First-principles data

* LuMo2O7F (space group P2/c): r2SCAN meta-GGA dNN(Mo–O) 1.71 Å, dNN(Lu–F) 2.11 Å
* monoclinic rubidium thallium mercury chloride (RbTlHgCl₄) (space group P2₁/m): r²SCAN+rVV10 dNN(Hg–Cl) 2.43 Å, dNN(Tl–Cl) 3.08 Å, dNN(Rb–Cl) 3.28 Å